DFT results

| Compound | Symmetry | Theory | Mean interband ε2 from 800 to 2500 nm |
|---|---|---|---|
| monoclinic Ba3Au2P4 | C2/m, no. 12 | r2SCAN+rVV10 | 13 |
| SmIr2Si2 | I4/mmm | r²SCAN | 24 |
| rhombohedral NaEuS2 | R-3m, no. 166 | r²SCAN | 3.5 |
| La2Cu4AlSi3 | P-4m2 | r²SCAN | 23 |
| orthorhombic Sc2ZrZn | Imm2, no. 44 | r²SCAN | 33 |
| trigonal Ti2Ni3CuAl2 | P3m1, no. 156 | r²SCAN | 25 |
| tetragonal Fe3AuAl4 | P4/mmm, no. 123 | r²SCAN | 23 |
| IrCuB | Fdd2 | r²SCAN | 36 |
| tetragonal TiMnCo2Pt2Al2 | P-4m2, no. 115 | r²SCAN | 12 |
| CoPd8 | I4/mmm | r²SCAN | 47 |
| tetragonal Ti2Fe3 | I4/mmm, no. 139 | r²SCAN | 36 |
| tetragonal Y2Au4AlSi3 | P-4m2, no. 115 | r²SCAN | 25 |